Simulation summary

* Ti3ZnIn intermetallic (C2/m): r2SCAN (remark: metallic, and in good metals electrons carry most of the heat) ratio of bulk modulus to shear modulus 2.83, compressional wave velocity 4.95 km s⁻¹, transverse sound velocity 2.42 km s⁻¹, Debye sound velocity v_D 2.72 km s⁻¹, θ_D 313 K, lower limit of lattice thermal conductivity 0.81 W m⁻¹ K⁻¹
* LaIn2Sb (lanthanum indium antimonide) (P4/mmm): r2SCAN+rVV10 (remark: metallic, and in good metals electrons carry most of the heat) ratio of bulk modulus to shear modulus 2.33, compressional wave velocity 3.46 km s⁻¹, transverse sound velocity 1.81 km s⁻¹, Debye sound velocity v_D 2.03 km s⁻¹, θ_D 201 K, lower limit of lattice thermal conductivity 0.44 W m⁻¹ K⁻¹
* Ca2MgPd4Sb3 (calcium magnesium palladium antimonide) (P-4m2): r2SCAN (remark: metallic, and in good metals electrons carry most of the heat) ratio of bulk modulus to shear modulus 4.51, compressional wave velocity 3.97 km s⁻¹, transverse sound velocity 1.64 km s⁻¹, Debye sound velocity v_D 1.86 km s⁻¹, θ_D 198 K, lower limit of lattice thermal conductivity 0.52 W m⁻¹ K⁻¹
* Ba3Sr2Au4Zn2 intermetallic (P-3m1): r2SCAN+rVV10 (remark: metallic, and in good metals electrons carry most of the heat) ratio of bulk modulus to shear modulus 3.35, compressional wave velocity 2.49 km s⁻¹, transverse sound velocity 1.15 km s⁻¹, Debye sound velocity v_D 1.29 km s⁻¹, θ_D 121 K, lower limit of lattice thermal conductivity 0.26 W m⁻¹ K⁻¹
* PrPS (Pnma): r2SCAN ratio of bulk modulus to shear modulus 1.64, compressional wave velocity 5.32 km s⁻¹, transverse sound velocity 3.08 km s⁻¹, Debye sound velocity v_D 3.42 km s⁻¹, θ_D 360 K, lower limit of lattice thermal conductivity 0.80 W m⁻¹ K⁻¹
* natrochalcite-type Mo2Co2NaO10H3: r2SCAN+U ratio of bulk modulus to shear modulus 1.92, compressional wave velocity 5.17 km s⁻¹, transverse sound velocity 2.87 km s⁻¹, Debye sound velocity v_D 3.19 km s⁻¹, θ_D 424 K, lower limit of lattice thermal conductivity 1.2 W m⁻¹ K⁻¹
* BaPd3Rh4O12 (barium palladium rhodium oxide) (Im-3): r2SCAN (remark: metallic, and in good metals electrons carry most of the heat) ratio of bulk modulus to shear modulus 2.70, compressional wave velocity 6.49 km s⁻¹, transverse sound velocity 3.23 km s⁻¹, Debye sound velocity v_D 3.63 km s⁻¹, θ_D 486 K, lower limit of lattice thermal conductivity 1.5 W m⁻¹ K⁻¹
* Ba2YNbO6 (Fm-3m): r2SCAN ratio of bulk modulus to shear modulus 1.75, compressional wave velocity 6.57 km s⁻¹, transverse sound velocity 3.74 km s⁻¹, Debye sound velocity v_D 4.16 km s⁻¹, θ_D 501 K, lower limit of lattice thermal conductivity 1.3 W m⁻¹ K⁻¹
* Ni5IrCu2 intermetallic (Immm): r2SCAN (remark: metallic, and in good metals electrons carry most of the heat) ratio of bulk modulus to shear modulus 2.31, compressional wave velocity 5.51 km s⁻¹, transverse sound velocity 2.89 km s⁻¹, Debye sound velocity v_D 3.23 km s⁻¹, θ_D 428 K, lower limit of lattice thermal conductivity 1.2 W m⁻¹ K⁻¹
* MoPt12In3 intermetallic (P4/mmm): r2SCAN (remark: metallic, and in good metals electrons carry most of the heat) ratio of bulk modulus to shear modulus 2.96, compressional wave velocity 4.29 km s⁻¹, transverse sound velocity 2.07 km s⁻¹, Debye sound velocity v_D 2.33 km s⁻¹, θ_D 275 K, lower limit of lattice thermal conductivity 0.74 W m⁻¹ K⁻¹
* ScGeTaO6 (P4_2nm): r2SCAN ratio of bulk modulus to shear modulus 1.95, compressional wave velocity 7.56 km s⁻¹, transverse sound velocity 4.17 km s⁻¹, Debye sound velocity v_D 4.65 km s⁻¹, θ_D 623 K, lower limit of lattice thermal conductivity 1.8 W m⁻¹ K⁻¹
* Y2Zn4GaAl3 intermetallic (P-4m2): r2SCAN (remark: metallic, and in good metals electrons carry most of the heat) ratio of bulk modulus to shear modulus 1.68, compressional wave velocity 5.31 km s⁻¹, transverse sound velocity 3.06 km s⁻¹, Debye sound velocity v_D 3.40 km s⁻¹, θ_D 385 K, lower limit of lattice thermal conductivity 0.92 W m⁻¹ K⁻¹